Ti<sub>3</sub>InN (Pm-3m)
functional: SCAN
calculated band-gap energy: 0.0 eV

Sc3RuAg2 (P4/mmm), +1% uniaxial strain along [001]
functional: LAK
calculated band-gap energy: 0.0 eV

Zr<sub>2</sub>CoAs<sub>4</sub> (P-4m2)
functional: HSE06
calculated band-gap energy: 0.0 eV

Li2LaGaO4 (I-42m), on the lattice of Li2LaAlO4
functional: HSEsol
calculated band-gap energy: 6.1 eV